Calculated properties

Task: estimate the DFT-HSE06 result for Te on Si's site in diamond cubic Si (Fd-3m) (charge +1, spin 1/2, about Td symmetry, nucleus: Te with 4 Si at 2.64 to 2.65 Å, part of the defect, 2.64 Å from the atom with the most spin) (remark: probably depends on the cell's size; sensitive to the k-mesh; the isotropic part lacks core polarization; in a test radical the isotropic part was over 25% off the all-electron value).
Answer: isotropic ¹²⁵Te hyperfine coupling a -3645 MHz and axial ¹²⁵Te hyperfine coupling b (A∥ = a + 2b) 0.00 MHz